NaPbBi in Cmc21 by r²SCAN+rVV10 => reflectance at a wavelength of 450 nm 62 %, reflectance at a wavelength of 550 nm 56 %, reflectance at a wavelength of 633 nm 53 %, reflectance at a wavelength of 650 nm 53 %
Nb2Ni9Ga in P4/mmm by r²SCAN => reflectance at a wavelength of 450 nm 62 %, reflectance at a wavelength of 550 nm 62 %, reflectance at a wavelength of 633 nm 63 %, reflectance at a wavelength of 650 nm 63 %
SnNiPt2 in I4/mmm, no. 139 by r²SCAN => reflectance at a wavelength of 450 nm 50 %, reflectance at a wavelength of 550 nm 58 %, reflectance at a wavelength of 633 nm 59 %, reflectance at a wavelength of 650 nm 59 %
Al in P4132, no. 213 by r²SCAN => reflectance at a wavelength of 450 nm 93 %, reflectance at a wavelength of 550 nm 93 %, reflectance at a wavelength of 633 nm 93 %, reflectance at a wavelength of 650 nm 93 %
Ag6Pd5 in C2/m, no. 12 by r²SCAN => reflectance at a wavelength of 450 nm 54 %, reflectance at a wavelength of 550 nm 55 %, reflectance at a wavelength of 633 nm 59 %, reflectance at a wavelength of 650 nm 59 %
AgCuRhMg in F-43m, no. 216 by r²SCAN => reflectance at a wavelength of 450 nm 51 %, reflectance at a wavelength of 550 nm 53 %, reflectance at a wavelength of 633 nm 61 %, reflectance at a wavelength of 650 nm 62 %
Pd2ZrP2 in P-3m1, no. 164 by r²SCAN => reflectance at a wavelength of 450 nm 47 %, reflectance at a wavelength of 550 nm 43 %, reflectance at a wavelength of 633 nm 48 %, reflectance at a wavelength of 650 nm 49 %
LaNi2Al in R-3m by r²SCAN => reflectance at a wavelength of 450 nm 52 %, reflectance at a wavelength of 550 nm 56 %, reflectance at a wavelength of 633 nm 59 %, reflectance at a wavelength of 650 nm 60 %
VRh4Pt2 in C2/m by r²SCAN => reflectance at a wavelength of 450 nm 75 %, reflectance at a wavelength of 550 nm 76 %, reflectance at a wavelength of 633 nm 78 %, reflectance at a wavelength of 650 nm 78 %
AgCu3 in Cmmm, no. 65 by r²SCAN => reflectance at a wavelength of 450 nm 56 %, reflectance at a wavelength of 550 nm 67 %, reflectance at a wavelength of 633 nm 75 %, reflectance at a wavelength of 650 nm 79 %
InPt4Pr in F-43m, no. 216 by r²SCAN => reflectance at a wavelength of 450 nm 59 %, reflectance at a wavelength of 550 nm 60 %, reflectance at a wavelength of 633 nm 56 %, reflectance at a wavelength of 650 nm 55 %
ScAg2Al in Fm-3m by r²SCAN => reflectance at a wavelength of 450 nm 41 %, reflectance at a wavelength of 550 nm 42 %, reflectance at a wavelength of 633 nm 58 %, reflectance at a wavelength of 650 nm 59 %
TiFeCo2 in P4/mmm by r²SCAN => reflectance at a wavelength of 450 nm 54 %, reflectance at a wavelength of 550 nm 55 %, reflectance at a wavelength of 633 nm 55 %, reflectance at a wavelength of 650 nm 55 %
Y6AgTe5 in C2/m by r²SCAN+rVV10 => reflectance at a wavelength of 450 nm 22 %, reflectance at a wavelength of 550 nm 27 %, reflectance at a wavelength of 633 nm 37 %, reflectance at a wavelength of 650 nm 38 %
Yb2O2Se in P-3m1, no. 164 by r²SCAN => reflectance at a wavelength of 450 nm 13 %, reflectance at a wavelength of 550 nm 12 %, reflectance at a wavelength of 633 nm 11 %, reflectance at a wavelength of 650 nm 11 %
Al2Cu3Sr in Cmcm, no. 63 by r²SCAN => reflectance at a wavelength of 450 nm 51 %, reflectance at a wavelength of 550 nm 58 %, reflectance at a wavelength of 633 nm 58 %, reflectance at a wavelength of 650 nm 58 %
ZnNb14Ta in P4/mmm, no. 123 by r²SCAN => reflectance at a wavelength of 450 nm 53 %, reflectance at a wavelength of 550 nm 64 %, reflectance at a wavelength of 633 nm 69 %, reflectance at a wavelength of 650 nm 70 %
Ta2W4Mo in R-3m by r²SCAN => reflectance at a wavelength of 450 nm 52 %, reflectance at a wavelength of 550 nm 56 %, reflectance at a wavelength of 633 nm 58 %, reflectance at a wavelength of 650 nm 59 %
Ni6Ge2As in P-62m, no. 189 by r²SCAN => reflectance at a wavelength of 450 nm 47 %, reflectance at a wavelength of 550 nm 57 %, reflectance at a wavelength of 633 nm 60 %, reflectance at a wavelength of 650 nm 61 %
AuPdIrLa2 in P4/nmm, no. 129 by r²SCAN => reflectance at a wavelength of 450 nm 50 %, reflectance at a wavelength of 550 nm 50 %, reflectance at a wavelength of 633 nm 52 %, reflectance at a wavelength of 650 nm 52 %
Bi4PtRhBa2 in Amm2, no. 38 by r²SCAN+rVV10 => reflectance at a wavelength of 450 nm 42 %, reflectance at a wavelength of 550 nm 45 %, reflectance at a wavelength of 633 nm 49 %, reflectance at a wavelength of 650 nm 50 %
In5Zr in P4/mmm, no. 123 by r²SCAN => reflectance at a wavelength of 450 nm 78 %, reflectance at a wavelength of 550 nm 75 %, reflectance at a wavelength of 633 nm 72 %, reflectance at a wavelength of 650 nm 73 %
CaPd5In2 in Immm by r²SCAN => reflectance at a wavelength of 450 nm 54 %, reflectance at a wavelength of 550 nm 60 %, reflectance at a wavelength of 633 nm 62 %, reflectance at a wavelength of 650 nm 62 %
Rh2CaSr2 in Immm, no. 71 by r²SCAN => reflectance at a wavelength of 450 nm 44 %, reflectance at a wavelength of 550 nm 45 %, reflectance at a wavelength of 633 nm 44 %, reflectance at a wavelength of 650 nm 45 %